DFT results

We ran r2SCAN+rVV10 on an unsupported (111) nanosheet comprising 2 cationic layers of orthorhombic Pca21-ZrO₂ (polar c axis, 4 O replaced by 2 F apiece on each surface per 46 Å² cell, faces labeled by the as-cut polarization) (remark: not checked against measurements; the film left that phase as it relaxed, and what it became depends on the search; the phase may yet survive in DFT) and found that its ⟨dM–F⟩ for μ_3-F at the negative polar surface is 2.23 Å and its mean Bader charge qB of fluorine with 3 cation neighbours at the negatively polarised face is -0.79 e.